{"formula": "reaction Ru(PhEt)(chd)(g) + 5/2 CH3OH(g) → Ru(s) + 7 C2H4(g) + 5/2 CO(g)", "case": "PhEt: ethylbenzene, chd: 1,3-cyclohexadiene", "xc": "RPBE//rev-vdW-DF2", "remark": "this method missed its lab check, putting depositions too far uphill", "reaction energy (electronic) [eV]": 3.69, "reaction Gibbs energy at 200 °C with all gaseous species at partial pressures of 1 bar [eV]": -1.75, "reaction Gibbs energy at 300 °C with all gaseous species at partial pressures of 1 bar [eV]": -2.75, "reaction Gibbs energy at 400 °C with all gaseous species at partial pressures of 1 bar [eV]": -3.75}
{"formula": "clean (10-10)-oriented AlN surface", "case": "C atom (bonded to 2 C and F) of intact adsorbed hexafluorobutadiene, at a coverage of 1.08/nm²", "xc": "r²SCAN on r²SCAN+rVV10 geometries", "remark": "at best metastable, as a reacted form is lower", "C Bader charge (ground state) [e]": 0.38}